According to r2SCAN+rVV10 fit to orders, FeNbO4 (space group P21212) (transition: Néel) has a Curie-Weiss temperature from energy mapping of -864 K, a width of the magnon spectrum from mapping the energies of magnetic orders onto a spin model of 79 meV and a spin-wave speed c from a spin model fitted to the energies of magnetic orderings of 29.6 km/s. Experimentally, FeNbO4 (monoclinic, P2/c) has a Curie-Weiss temperature of -122 K (fit above 60 K, minor α-Fe2O3 impurity, Curie-Weiss fit).
According to DD-RSH-CAM with spin-orbit coupling, monoclinic InMg3NaS5 (space group C2/m) has a theoretical band gap of 3.68 eV.
According to HSEsol, rhombohedral AcTe2Tl (space group R-3m) has a theoretical band gap of 1.60 eV.
At the r2SCAN meta-GGA level, monoclinic CaGeIrO5 (space group C2/c) shows an atomic volume of 12.1 Å³ per atom.
According to r2SCAN meta-GGA, monoclinic BC2Na (space group C2) has a G of 100 GPa and an E-modulus of 243 GPa.
According to r2SCAN meta-GGA, tetragonal CuF3Tl (space group P4/mmm) has an atomic volume of 13.8 Å³ per atom.
According to r2SCAN meta-GGA, tetragonal AgAs2Dy (space group P4/nmm) has a formation energy from the elements of -0.86 eV atom⁻¹.
According to GGA-PBE, AlB2-type B2Hf (space group P6/mmm) has a G of 241 GPa and an E-modulus of 546 GPa. When it is measured, the shear modulus is 223 GPa (ceramic) and the Young's modulus is 520 GPa (approximate value).
At the HSE06 hybrid DFT level, tetragonal Cl6PoRb2 (space group P42/m) shows a theoretical band gap of 4.57 eV.
According to r2SCAN+U+rVV10, monoclinic CaMn2O4 (space group P21/m) has a mass per unit volume of 4.73 g cm⁻³. In experiments on CaMn2O4 (marokite, Pbcm), the density is 4.64 g/cm³ (single crystal).
According to r2SCAN+rVV10, orthorhombic BrCl3Pb2 (space group Pmn21) has a mass per unit volume of 6.26 g cm⁻³, an energy relative to the most stable decomposition products of 3 meV/atom and an E_coh of 3.30 eV atom⁻¹.
According to r2SCAN meta-GGA, monoclinic C3Ca2 (space group C2/m) has an atomic volume of 14.6 Å³ per atom.